amorphous SiOₓ with x = 1.5 (modelled as Si44O66), reaction Si-Si + H2O → Si-OH + H-Si of one molecule with one Si-Si bond, at one 2.31 Å bond picked as typical, with the attacked Si bonded to 1 O and 3 Si, and the leaving Si to 3 O and 1 Si at angles of 105°, 111° and 116° to the bond, in the product by r2SCAN+rVV10 (remark: the glass is a bond-switching model) => distance from the attacked Si to the leaving Si 3.05 Å, distance from the attacked Si to the molecule's O 1.69 Å, distance from the molecule's O to the transferred H 2.26 Å, distance from the leaving Si to the transferred H 1.48 Å